According to AM05, cubic In4SbBi3 in P-43m has a lowest ω_opt(Γ) (< 0 if imaginary) of 25.96 cm-1.
According to PBEsol+DMFT, 3R-MoSSe in R3m has a largest long-lived d-shell local moment in the paramagnetic state of 0.000 μB and a largest instantaneous d-shell moment m_inst of 1.742 μB.
At the PBEsol level, monoclinic BiCaBO4 in C2/m (remark: without LO-TO splitting) shows a maximum zone-center phonon frequency (no LO-TO splitting) of 1337 cm-1.
At the PBEsol level, ScZrN2 in P4/mmm (-1% uniaxial strain along [110]) shows a near-Fermi-level density of states (DOS, window half-width ≈ 0.2 eV) of 0.216 states/eV per atom, an average vF of 8.896 10⁵ m/s, an elastic strain energy of 1.812 meV/atom and a stress along the uniaxial loading direction (positive for tension) of -5.124 GPa.
According to PBEsol, Cs3NaAu2AsP in Pm (remark: doubtful: it relaxed to a cell whose proportions differ from the given one's by over 8%) has a heat of formation of -0.42 eV atom⁻¹.
According to PBEsol, orthorhombic Nb2Sr2Se7 in Cmc2_1 has a volume per atom of 25.6 A^3/atom.
According to HSE06, tetragonal SnIn2Ni2Sb in P-4m2 has a theoretical band gap Eg of 0.00 eV.
At the LDA level, rhombohedral Bi2Pt2Pd in R-3m (+2% biaxial strain in the (0001) plane) shows a volume per atom of 20.9 A^3/atom.
At the r2SCAN level, SrLu2Se4 in Fd-3m (remark: doubtful) shows a mh* (harmonic average over directions) of 1.121 m_0.
At the MACE-MPA-0 (machine-learned potential) level, rhombohedral TlRbO in R3m shows a modulus of rigidity (Hill average) of 10.44 GPa, an isotropic Young's modulus in the Voigt–Reuss–Hill (VRH) scheme of 27.59 GPa, a stiffness matrix element C11 of 44.54 GPa, a stiffness matrix element C12 of 21.13 GPa, a stiffness matrix element C13 of 12.13 GPa and a stiffness matrix element C33 of 51.66 GPa.
According to PBEsol+DMFT, tetragonal Al2GaFe3 in P4/mmm (-1.2% biaxial strain in the (001) plane) has a largest long-lived d-shell local moment in the paramagnetic state of 0.650 μB, a largest instantaneous d-shell moment m_inst of 1.772 μB and a quasiparticle mass renormalisation of 1.772.
At the HSE06 level, tetragonal Ga2TiHf in P4/mmm (remark: doubtful: it includes the strain energy of another functional's geometry) shows a heat of formation of -0.48 eV atom⁻¹.
At the PBEsol level, MoAu3 in Pmmn (remark: without LO-TO splitting) shows a maximum zone-center phonon frequency (no LO-TO splitting) of 185 cm-1.
At the PBEsol level, monoclinic ZnCuAg2 in C2/m (remark: without LO-TO splitting) shows a maximum zone-center phonon frequency (no LO-TO splitting) of 208 cm-1.
According to PET-OMAD-S (machine-learned potential), Zn5Se3Te2 in R3m has a lowest ω_opt(Γ) (< 0 if imaginary) of 29.71 cm-1, an average lattice thermal conductivity at 300 K of 9.823 W/mK, a lattice thermal conductivity perpendicular to the c axis at 300 K of 10.77 W/mK and an average κL at 300 K (isotopically pure) of 10.20 W/mK.
According to PBEsol, monoclinic RhTeS2 in C2/m has a lowest ω_opt(Γ) (< 0 if imaginary) of 62.53 cm-1.
At the r2SCAN level, rhombohedral Al7P2As3Sb2 in R3m shows a ρ of 3.562 g/cc, a mean NN distance of 2.453 Å, a lattice parameter a of 4.072 Å, a length of lattice vector c of 70.05 Å and an average nearest-neighbor distance at the 4-coordinate Al site of 2.499 Å.
At the MACE-MPA-0 (machine-learned potential) level, orthorhombic Nb8AsP7 in Cmm2 (+1.6% biaxial strain in the (010) plane, other dimensions held) shows a lowest ω_opt(Γ) (< 0 if imaginary) of 80.24 cm-1.
According to r2SCAN, triclinic GaAl3PAs2Sb in P1 has a heat of formation of -0.50 eV atom⁻¹.
At the r2SCAN level, Zr4CN3 in Cmmm shows a resistivity ρ at 300 K of 15.1 micro-ohm cm.
At the LAK level, Sc3InO in Pm-3m shows a near-Fermi-level density of states (DOS, window half-width ≈ 0.2 eV) of 0.722 states/eV per atom.
According to HSE06, monoclinic Au2RbCs3P2 in Pm (+3% biaxial strain in the (001) plane) has a theoretical band gap Eg of 1.46 eV.
According to PBEsol, rhombohedral Al4P3Sb in R3m (remark: without LO-TO splitting) has a maximum zone-center phonon frequency (no LO-TO splitting) of 438 cm-1.
At the LAK level, monoclinic HgCsBrICl in P2_1/m (remark: doubtful: it includes the strain energy of another functional's geometry) shows an energy relative to the composition-weighted average of CsHgBrI2 and CsHgBrCl2 in their P21/m forms of 8.291 meV/atom.